compound	system	method	remark	result
gaseous TaOF	name: fluorooxotantalum	G0W0@ωB97X-D3(BJ)//ωB97X-D3(BJ)	not checked against measurements; spin-contaminated	binding energy of occupied level 7 (counted from the highest, with levels of like energy grouped) 28.0 eV; binding energy of occupied level 8 (counted from the highest, with levels of like energy grouped) 36.4 eV
gaseous Cr(CO)5(N2)	name: pentacarbonyl(dinitrogen)chromium	G0W0@ωB97X-D3(BJ)//ωB97X-D3(BJ)	not checked against measurements	binding energy of occupied level 7 (counted from the highest, with levels of like energy grouped) 15.7 eV; binding energy of occupied level 8 (counted from the highest, with levels of like energy grouped) 15.9 eV; binding energy of occupied level 9 (counted from the highest, with levels of like energy grouped) 16.2 eV; binding energy of occupied level 10 (counted from the highest, with levels of like energy grouped) 16.8 eV; binding energy of occupied level 11 (counted from the highest, with levels of like energy grouped) 17.0 eV; binding energy of occupied level 12 (counted from the highest, with levels of like energy grouped) 18.8 eV